HSE06 (partly with r2SCAN force constants) + T-matrix and Boltzmann transport run on 4H-CSi, W_i center, 4H polytype, neutral, 1e20 defects/cm³, averaged over directions (remark: the same calculation in r2SCAN missed its lab check; from a small supercell, whose images affect the defect strongly) finished: lattice contribution to thermal conductivity at 300 K including boundary scattering with Lb = 20 nm = 19.9 W m⁻¹ K⁻¹, lattice contribution to thermal conductivity at 300 K including boundary scattering with Lb = 100 nm = 34.4 W m⁻¹ K⁻¹, lattice contribution to thermal conductivity at 300 K including boundary scattering with Lb = 1000 nm = 50.0 W m⁻¹ K⁻¹
HSE06 (partly with r2SCAN force constants) + T-matrix and Boltzmann transport run on cubic BN, Na_i center, charge +1, no free-carrier scattering, 1e20 defects/cm³ (remark: the same calculation in r2SCAN missed its lab check on dopants that give free carriers; the defect's scattering is probably a little low) finished: lattice contribution to thermal conductivity at 300 K including boundary scattering with Lb = 20 nm = 49.7 W m⁻¹ K⁻¹, lattice contribution to thermal conductivity at 300 K including boundary scattering with Lb = 100 nm = 105 W m⁻¹ K⁻¹, lattice contribution to thermal conductivity at 300 K including boundary scattering with Lb = 1000 nm = 185 W m⁻¹ K⁻¹